Relaxed structures from a DFT study of Si on C's site at the Si core of the 90° Shockley partial in SiC (F-43m)

They can include metastable forms and reference structures, such as a clean host or a free molecule. Learned potentials proposed many of the starting structures, and made any amorphous part.

The defect in the dipole's cell (C287Si289), relaxed in r2SCAN:
576
Lattice="15.0888 -15.1411 0.0158 16.9147 15.1411 -0.0209 0 0 12.3218" pbc="T T T"
Si 17.465 -12.289 0.016
C 12.057 -10.419 0.012
C 17.399 -10.401 0.013
Si 13.839 -9.781 0.011
Si 19.152 -9.748 0.014
C 8.443 -7.894 0.015
C 13.824 -7.886 0.008
C 19.138 -7.873 0.011
Si 15.608 -7.256 0.007
Si 20.905 -7.249 0.012
C 15.643 -5.365 0.004
C 20.925 -5.377 0.011
Si 22.697 -4.78 0.023
Si 6.596 -4.711 0.01
Si 12.085 -4.716 0.004
Si 17.43 -4.735 0.003
C 22.751 -2.896 0.023
C 27.845 -2.915 0.006
C 6.516 -2.817 0.002
C 12.179 -2.818 0.008
Si 2.865 -2.206 0.004
Si 14.025 -2.196 0.002
C 2.611 -0.315 0.021
C 14.29 -0.312 0.001
Si 0.809 0.318 -0.001
C 16.277 2.211 -0.004
C 27.272 2.155 0.005
Si 29.048 2.827 -0.006
Si 12.835 2.908 -0.006
C 18.153 4.731 -0.001
C 23.55 4.675 0.027
C 12.87 4.773 0.003
Si 19.949 5.349 0.003
Si 25.353 5.322 0.003
Si 14.632 5.381 0
C 19.964 7.247 0.001
C 9.338 7.255 -0.003
C 14.635 7.258 0.004
Si 11.104 7.86 0.019
Si 16.399 7.887 -0.002
Si 21.753 7.877 0.006
C 11.08 9.721 0.046
C 16.359 9.773 -0.006
C 21.725 9.779 -0.005
Si 12.826 10.358 0.004
Si 18.122 10.403 -0.01
Si 10.943 0.509 0.08
Si 23.545 2.752 0.063
Si 24.522 -2.32 0.169
C 25.057 -0.498 0.604
Si 8.794 0.594 0.888
C 26.591 -0.493 1.314
C 8.476 2.371 1.437
C 13.058 -12.938 1.547
C 20.044 -10.384 1.545
C 16.492 -7.887 1.548
C 21.778 -7.883 1.548
Si 12.929 -7.257 1.549
Si 18.262 -7.252 1.549
C 12.964 -5.356 1.547
C 18.29 -5.37 1.545
C 7.539 -5.328 1.546
Si 20.064 -4.75 1.548
Si 9.361 -4.688 1.51
Si 14.77 -4.732 1.544
C 20.147 -2.867 1.538
C 3.805 -2.837 1.548
C 9.379 -2.762 1.468
C 14.878 -2.84 1.541
Si 11.305 -2.151 1.537
Si 16.696 -2.205 1.534
C 22.171 -0.381 1.487
C 16.947 -0.32 1.516
Si 3.479 0.329 1.55
Si 18.765 0.309 1.492
Si 30.178 0.31 1.51
C 3.282 2.219 1.537
C 13.642 2.228 1.542
C 18.962 2.197 1.525
Si 20.795 2.8 1.531
Si 5.013 2.883 1.525
Si 15.426 2.851 1.539
Si 10.218 2.982 1.516
C 15.495 4.738 1.54
C 20.845 4.702 1.541
C 26.245 4.66 1.539
C 10.228 4.822 1.536
Si 6.707 5.398 1.527
Si 11.998 5.398 1.543
Si 17.274 5.364 1.539
C 22.662 7.236 1.548
C 17.286 7.255 1.539
Si 13.75 7.88 1.546
Si 19.065 7.88 1.539
C 13.713 9.755 1.547
C 19.03 9.775 1.533
Si 15.462 10.396 1.535
Si 20.807 10.406 1.533
C 15.371 12.281 1.522
Si 17.109 12.927 1.521
C 16.895 14.819 1.518
Si 14.821 -12.299 1.551
C 14.742 -10.409 1.55
Si 11.133 -9.809 1.553
Si 16.51 -9.774 1.551
C 11.13 -7.893 1.55
Si 7.542 -7.252 1.556
Si 23.545 -7.285 1.552
C 23.54 -5.439 1.559
Si 25.29 -4.833 1.625
Si 21.922 -2.27 1.552
Si 26.964 -2.327 1.553
Si 5.585 -2.193 1.554
C 5.32 -0.295 1.571
C 11.711 -0.28 1.575
Si 13.492 0.335 1.555
Si 26.271 2.723 1.551
Si 22.653 5.317 1.566
C 11.991 7.257 1.556
C 25.262 -2.991 1.714
C 24.385 2.105 1.655
Si 23.92 0.232 1.867
Si 8.481 -0.169 2.942
C 29.281 -0.336 3.009
Si 21.34 0.268 3.017
Si 27.404 0.264 2.961
C 15.728 -12.93 3.088
Si 17.48 -12.292 3.091
C 12.053 -10.426 3.089
C 17.403 -10.408 3.089
Si 13.836 -9.785 3.088
Si 19.158 -9.768 3.087
C 8.44 -7.897 3.097
C 13.823 -7.89 3.087
C 19.135 -7.893 3.086
Si 15.607 -7.258 3.086
Si 20.896 -7.271 3.085
Si 10.234 -7.241 3.089
C 15.643 -5.368 3.083
C 20.902 -5.414 3.086
C 10.251 -5.312 3.081
Si 22.667 -4.841 3.092
Si 6.602 -4.724 3.093
Si 12.075 -4.709 3.084
Si 17.429 -4.736 3.082
C 22.674 -3.016 3.088
C 27.848 -2.9 3.101
C 6.546 -2.824 3.09
C 12.158 -2.812 3.083
C 17.533 -2.848 3.077
Si 8.433 -2.352 3.07
Si 2.868 -2.21 3.086
Si 14.023 -2.19 3.08
Si 19.323 -2.222 3.075
C 2.645 -0.317 3.083
C 14.319 -0.309 3.083
C 19.547 -0.335 3.053
Si 0.836 0.319 3.069
Si 16.115 0.321 3.07
Si 6.107 0.445 3.104
Si 10.896 0.44 3.088
C 16.288 2.21 3.073
C 21.659 2.154 3.094
C 27.247 2.161 3.063
C 5.892 2.289 3.074
C 11.015 2.306 3.078
Si 18.087 2.837 3.07
Si 29.037 2.816 3.06
Si 7.631 2.913 3.057
Si 12.802 2.882 3.084
C 18.156 4.728 3.076
C 23.546 4.674 3.128
C 7.599 4.782 3.061
C 12.854 4.757 3.084
Si 19.951 5.345 3.081
Si 25.352 5.318 3.087
Si 9.35 5.418 3.077
Si 14.625 5.372 3.081
C 19.964 7.244 3.079
C 9.338 7.267 3.083
C 14.631 7.252 3.085
Si 11.109 7.858 3.103
Si 16.397 7.883 3.08
Si 21.753 7.872 3.085
C 11.09 9.708 3.129
C 16.358 9.771 3.075
C 21.727 9.775 3.075
Si 12.827 10.363 3.093
Si 18.121 10.402 3.072
C 18.026 12.292 3.063
Si 14.466 12.917 3.054
Si 23.533 2.752 3.184
Si 24.355 -2.345 3.266
C 23.844 -0.513 3.73
C 22.304 -0.501 4.403
C 26.735 -0.38 4.546
C 13.045 -12.941 4.62
Si 14.816 -12.303 4.624
C 14.739 -10.412 4.628
C 20.047 -10.379 4.628
Si 11.151 -9.787 4.63
Si 16.508 -9.777 4.627
C 11.14 -7.88 4.627
C 16.489 -7.89 4.626
C 21.78 -7.876 4.624
Si 7.54 -7.253 4.641
Si 12.934 -7.252 4.625
Si 18.259 -7.257 4.623
Si 23.547 -7.274 4.64
C 12.968 -5.355 4.62
C 18.286 -5.377 4.623
C 23.543 -5.421 4.645
C 7.539 -5.329 4.637
Si 20.058 -4.764 4.623
Si 9.361 -4.691 4.648
Si 14.771 -4.731 4.622
C 20.133 -2.891 4.619
C 3.806 -2.839 4.626
C 14.879 -2.841 4.617
Si 21.904 -2.327 4.61
Si 26.959 -2.27 4.63
Si 5.582 -2.187 4.625
Si 16.694 -2.205 4.616
Si 11.301 -2.148 4.63
C 5.301 -0.289 4.625
C 11.663 -0.274 4.635
C 16.939 -0.32 4.614
Si 3.485 0.33 4.616
Si 13.467 0.335 4.615
Si 18.741 0.313 4.599
Si 30.158 0.308 4.566
C 3.285 2.221 4.614
C 13.644 2.225 4.617
C 18.948 2.202 4.614
Si 15.427 2.847 4.613
Si 20.775 2.814 4.619
Si 26.342 2.803 4.636
Si 5.015 2.888 4.622
Si 10.221 2.985 4.634
C 15.495 4.737 4.619
C 20.838 4.713 4.626
C 26.281 4.705 4.622
C 10.227 4.827 4.617
Si 22.646 5.329 4.65
Si 6.709 5.404 4.604
Si 11.997 5.398 4.63
Si 17.275 5.363 4.618
C 22.659 7.243 4.631
C 11.993 7.257 4.64
C 17.287 7.254 4.619
Si 13.752 7.878 4.627
Si 19.066 7.879 4.619
C 13.718 9.75 4.627
C 19.031 9.774 4.614
Si 15.463 10.399 4.615
Si 20.808 10.406 4.614
C 15.371 12.288 4.6
Si 17.111 12.93 4.599
C 16.895 14.821 4.576
Si 25.3 -4.82 4.684
C 25.277 -2.97 4.739
C 9.378 -2.768 4.665
C 24.559 2.139 4.74
C 8.462 2.413 4.67
Si 24.989 0.258 4.952
Si 8.806 0.625 5.037
Si 21.512 0.259 6.046
C 19.633 -0.339 6.099
C 29.364 -0.339 6.121
Si 0.828 0.32 6.145
Si 16.092 0.322 6.146
Si 27.57 0.263 6.078
C 21.691 2.155 6.136
C 18.031 12.298 6.144
Si 14.471 12.909 6.141
C 15.72 -12.93 6.163
Si 17.471 -12.29 6.165
C 12.058 -10.419 6.171
C 17.402 -10.402 6.164
Si 13.839 -9.781 6.169
Si 19.155 -9.747 6.16
C 8.443 -7.894 6.182
C 13.824 -7.886 6.167
C 19.14 -7.872 6.162
Si 10.242 -7.254 6.172
Si 15.608 -7.256 6.166
Si 20.906 -7.248 6.164
C 15.642 -5.365 6.164
C 20.925 -5.376 6.166
C 10.271 -5.348 6.167
Si 22.698 -4.78 6.184
Si 6.599 -4.708 6.175
Si 12.085 -4.719 6.161
Si 17.43 -4.735 6.162
C 22.751 -2.896 6.184
C 27.846 -2.913 6.167
C 6.522 -2.812 6.174
C 12.182 -2.827 6.151
C 17.535 -2.846 6.158
Si 2.876 -2.203 6.168
Si 14.024 -2.196 6.156
Si 19.333 -2.22 6.15
Si 8.317 -2.149 6.165
C 2.65 -0.311 6.159
C 14.294 -0.314 6.15
Si 6.061 0.37 6.2
Si 10.858 0.529 6.187
C 16.28 2.211 6.155
C 27.272 2.156 6.164
C 5.881 2.263 6.165
C 11.083 2.378 6.162
Si 18.08 2.841 6.153
Si 23.545 2.752 6.225
Si 29.048 2.827 6.152
Si 12.833 2.907 6.161
Si 7.573 3 6.173
C 18.153 4.732 6.16
C 23.549 4.675 6.19
C 7.572 4.838 6.162
C 12.872 4.775 6.166
Si 25.353 5.322 6.167
Si 9.346 5.415 6.164
Si 14.633 5.383 6.163
Si 19.949 5.35 6.164
C 19.965 7.248 6.163
C 9.34 7.264 6.165
C 14.638 7.26 6.166
Si 11.106 7.865 6.183
Si 16.401 7.889 6.16
Si 21.754 7.879 6.168
C 11.081 9.725 6.209
C 16.362 9.776 6.156
C 21.728 9.782 6.159
Si 12.828 10.361 6.166
Si 18.126 10.407 6.154
Si 24.522 -2.32 6.33
C 7.783 -0.293 6.257
C 25.057 -0.498 6.765
C 26.592 -0.491 7.474
C 9.41 -2.75 7.644
C 22.171 -0.381 7.648
Si 8.755 0.563 7.564
C 13.059 -12.938 7.703
Si 14.821 -12.298 7.706
C 14.743 -10.409 7.707
C 20.028 -10.357 7.698
Si 11.135 -9.811 7.715
Si 16.51 -9.774 7.706
C 11.133 -7.896 7.713
C 16.493 -7.887 7.705
C 21.77 -7.858 7.71
Si 12.931 -7.257 7.71
Si 18.262 -7.252 7.705
Si 23.543 -7.278 7.717
Si 7.544 -7.24 7.722
C 12.964 -5.354 7.708
C 18.291 -5.37 7.703
C 23.54 -5.433 7.722
C 7.548 -5.307 7.712
Si 9.367 -4.675 7.685
Si 14.77 -4.73 7.705
Si 20.064 -4.749 7.706
C 20.146 -2.866 7.698
C 3.817 -2.821 7.716
C 14.874 -2.838 7.702
Si 21.922 -2.269 7.713
Si 26.965 -2.326 7.714
Si 11.328 -2.154 7.676
Si 16.692 -2.206 7.696
Si 5.596 -2.142 7.728
C 11.698 -0.3 7.686
C 16.935 -0.319 7.68
Si 3.463 0.34 7.718
Si 13.469 0.327 7.686
Si 18.76 0.31 7.656
Si 30.18 0.311 7.664
C 3.256 2.228 7.693
C 13.647 2.22 7.698
C 18.961 2.198 7.686
C 8.427 2.386 7.697
Si 26.272 2.723 7.712
Si 15.426 2.848 7.697
Si 20.795 2.802 7.692
Si 4.974 2.914 7.685
Si 10.201 2.948 7.697
C 15.496 4.736 7.702
C 20.847 4.706 7.702
C 26.247 4.66 7.701
C 10.22 4.806 7.707
Si 22.654 5.323 7.728
Si 6.688 5.434 7.691
Si 11.99 5.388 7.706
Si 17.275 5.366 7.7
C 22.666 7.246 7.711
C 11.989 7.251 7.718
C 17.29 7.258 7.701
Si 13.748 7.877 7.708
Si 19.07 7.887 7.701
C 13.713 9.753 7.709
C 19.038 9.783 7.696
Si 15.462 10.396 7.696
Si 20.817 10.425 7.697
C 15.371 12.282 7.682
Si 17.11 12.929 7.68
C 16.898 14.821 7.664
Si 25.29 -4.83 7.787
C 5.276 -0.257 7.758
C 24.386 2.105 7.817
C 25.262 -2.989 7.876
Si 23.92 0.232 8.029
Si 27.405 0.264 9.121
C 15.714 -12.928 9.248
C 17.395 -10.402 9.25
Si 13.838 -9.785 9.249
Si 19.146 -9.755 9.248
C 13.825 -7.889 9.248
C 19.13 -7.884 9.248
Si 15.609 -7.258 9.247
Si 20.889 -7.257 9.249
Si 10.238 -7.24 9.249
C 15.644 -5.367 9.244
C 20.899 -5.404 9.249
C 10.257 -5.314 9.242
Si 12.078 -4.705 9.247
Si 17.43 -4.737 9.244
C 22.674 -3.013 9.249
C 12.159 -2.805 9.249
C 17.531 -2.849 9.238
Si 2.859 -2.201 9.246
Si 14.015 -2.19 9.241
Si 19.322 -2.223 9.237
Si 8.599 -2.113 9.214
C 2.603 -0.31 9.238
C 9.128 -0.294 9.155
C 14.279 -0.305 9.246
C 19.545 -0.336 9.214
C 29.284 -0.336 9.166
Si 0.815 0.32 9.226
Si 16.095 0.324 9.232
Si 21.339 0.269 9.178
Si 10.881 0.353 9.235
C 11.02 2.241 9.227
C 16.286 2.211 9.234
C 27.248 2.161 9.224
C 5.808 2.368 9.235
Si 18.087 2.839 9.231
Si 29.038 2.815 9.22
Si 12.794 2.858 9.235
Si 7.552 2.998 9.213
C 12.848 4.739 9.244
C 18.16 4.733 9.237
C 7.568 4.84 9.228
Si 25.354 5.322 9.248
Si 9.34 5.414 9.24
Si 14.619 5.364 9.241
Si 19.957 5.355 9.242
C 14.628 7.246 9.245
C 9.336 7.266 9.247
C 19.976 7.261 9.24
Si 16.395 7.881 9.241
Si 21.771 7.9 9.246
C 16.357 9.768 9.236
C 21.76 9.824 9.237
Si 18.121 10.403 9.233
C 18.02 12.291 9.223
Si 14.465 12.917 9.214
Si 17.461 -12.286 9.252
C 12.056 -10.428 9.25
C 8.443 -7.891 9.258
Si 22.666 -4.837 9.254
Si 6.65 -4.642 9.254
C 27.848 -2.9 9.261
C 6.641 -2.667 9.252
Si 5.988 0.512 9.332
C 21.659 2.155 9.255
Si 23.534 2.754 9.345
C 23.547 4.677 9.289
Si 11.106 7.855 9.263
C 11.09 9.706 9.29
Si 12.826 10.361 9.254
Si 24.355 -2.344 9.427
C 23.844 -0.512 9.891
Si 8.067 0.524 10.376
C 22.305 -0.5 10.564
C 26.737 -0.38 10.706
Si 30.153 0.307 10.73
C 8.427 2.332 10.721
C 16.884 14.822 10.741
C 13.042 -12.941 10.784
Si 14.812 -12.303 10.789
C 14.738 -10.412 10.792
C 20.026 -10.357 10.799
Si 11.153 -9.788 10.791
Si 16.506 -9.776 10.792
C 11.143 -7.882 10.786
C 16.489 -7.89 10.79
C 21.771 -7.858 10.79
Si 12.936 -7.25 10.787
Si 18.259 -7.256 10.789
Si 23.543 -7.271 10.801
Si 7.544 -7.24 10.798
C 12.969 -5.351 10.784
C 18.286 -5.377 10.787
C 23.542 -5.419 10.806
C 7.548 -5.308 10.794
Si 20.057 -4.762 10.787
Si 25.299 -4.82 10.844
Si 9.366 -4.673 10.793
Si 14.772 -4.729 10.784
C 20.133 -2.89 10.781
C 3.802 -2.836 10.781
C 14.876 -2.838 10.78
C 9.405 -2.745 10.8
Si 21.904 -2.325 10.771
Si 26.96 -2.27 10.791
Si 11.299 -2.153 10.808
Si 16.692 -2.205 10.778
Si 5.568 -2.146 10.781
C 5.145 -0.281 10.805
C 11.615 -0.269 10.828
C 16.929 -0.319 10.773
Si 3.405 0.333 10.79
Si 13.451 0.341 10.795
Si 18.737 0.314 10.759
C 3.248 2.228 10.783
C 13.644 2.224 10.778
C 18.948 2.203 10.775
Si 15.427 2.848 10.774
Si 20.775 2.816 10.78
Si 26.343 2.803 10.797
Si 4.969 2.915 10.785
Si 10.192 2.911 10.757
C 15.495 4.736 10.78
C 20.84 4.716 10.786
C 26.283 4.705 10.782
C 10.213 4.776 10.772
Si 22.648 5.335 10.809
Si 6.688 5.43 10.768
Si 11.984 5.375 10.785
Si 17.275 5.364 10.778
C 11.985 7.241 10.799
C 17.288 7.254 10.779
C 22.664 7.252 10.791
Si 13.746 7.869 10.787
Si 19.068 7.882 10.78
C 13.714 9.743 10.787
C 19.034 9.776 10.773
Si 15.459 10.395 10.775
Si 20.811 10.416 10.773
C 15.366 12.284 10.761
Si 17.105 12.928 10.759
C 25.277 -2.969 10.9
C 24.561 2.139 10.9
Si 24.99 0.259 11.112
C 7.764 -0.297 12.012
Si 21.513 0.259 12.206
Si 27.569 0.262 12.241
C 15.715 -12.93 12.333
Si 10.242 -7.253 12.327
C 10.27 -5.345 12.316
C 17.536 -2.846 12.318
Si 19.334 -2.22 12.312
Si 8.307 -2.141 12.26
C 19.634 -0.338 12.258
C 29.363 -0.34 12.286
Si 16.093 0.322 12.31
Si 6.023 0.352 12.299
C 21.691 2.155 12.296
C 5.877 2.254 12.302
C 11.085 2.359 12.309
Si 18.08 2.84 12.314
Si 7.579 2.973 12.261
C 7.573 4.818 12.292
Si 9.344 5.403 12.309
C 18.024 12.293 12.302
Si 14.47 12.907 12.303
